Calculated properties

[DFT-PBEsol] BaPtPb3 (I4mm): formation energy = -0.47 eV atom⁻¹
[r2SCAN+SOC] TiAu2Al (P6_3/mmc): formation energy = -0.46 eV atom⁻¹
[DFT-r2SCAN] ordered InP0.875As0.125 (F-43m): formation energy = -0.38 eV atom⁻¹
[MS-PBEl] NbRu2Pt (P4/mmm): formation energy = -0.47 eV atom⁻¹
[PET-OMAD-S+D3(BJ) (machine-learned potential)] MgCd3Te4 (P3m1): formation energy = -0.39 eV atom⁻¹
[SevenNet-0 (machine-learned potential)] Ta3B2 (P4/mbm): formation energy = -0.70 eV atom⁻¹
[vdW-DF] CaMg2Te3 (Immm): formation energy = -1.17 eV atom⁻¹
[DFT-r2SCAN] Pb3SnS4 (Amm2): formation energy = -0.63 eV atom⁻¹